r2SCAN+D3(BJ) predicts that AsClSe (R3m) has a mean electron mass of 0.29 electron masses.
vdW-DF3-opt1 predicts that Br₃InKTl (Imm2) has a volume of 34.8 Å³ per atom.
GGA-PBEsol gives A15 V3Au (Pm-3n) a density of states within about 0.4 eV of the Fermi level of 1.397 states/eV per atom, a shear modulus (Hill average) of 76.16 GPa, a Young's modulus (Hill average) of 204.1 GPa, an elastic constant C11 of 381.8 GPa, an elastic constant C12 of 127.2 GPa and an elastic constant C44 of 53.28 GPa.
HSE gives hexagonal CrSi₂ (+1.5% uniaxial deformation along [11-20]) a lowest optical phonon at the zone centre (negative if imaginary) of 217.9 cm⁻¹.
HSE predicts that Cu₂InMg₃ (P4/mmm) ((001) biaxial strain, ε_∥ = +1.5%, ε_⊥ = 0) has a density of states within about 0.2 eV of the Fermi level of 0.283 states/eV per atom.
SevenNet-l3i5 (machine-learned potential) predicts that Ni₄PtTi (F-43m) has a longitudinal speed of sound in a polycrystal of 5.595 km/s, a transverse speed of sound in a polycrystal of 2.806 km/s and an elastic Debye temperature of 408.6 K.
r²SCAN gives BLuRu₃ (Pm-3m) (using the HfRu₃B cell parameters) (remark: without LO-TO splitting) a top optical phonon of 608 cm⁻¹.
r²SCAN predicts that ordered Cd₀.₇₅Zn₀.₂₅Te₀.₇₅S₀.₂₅ (Pmm2) (-2% uniaxial deformation along [001]) has a volume of 30.6 Å³ per atom.